DFT results

1. Rb₂GeAs₂ (Ibam, no. 72): DD-r²SCANH computed widest gap near the Fermi level 2.051 eV, computed gap between filled and empty levels 2.051 eV
2. WMoVSe₆, neutral Va_Se (next to 1 V and 2 W) in a sheet, simulation box of 27 atoms: BEEF-vdW (remark: doubtful) computed widest gap near the Fermi level 0.342 eV
3. monoclinic InVO₄ (C2/m, no. 12), S_O (site 1 of 5), sublattice concentration 1/32: B3PW91 computed widest gap near the Fermi level 4.743 eV, computed gap between filled and empty levels 4.743 eV
4. Cs2NaMnH6 (P-3m1), neutral H vacancy, 30-atom cell: N12-SX (remark: doubtful) computed widest gap near the Fermi level 1.121 eV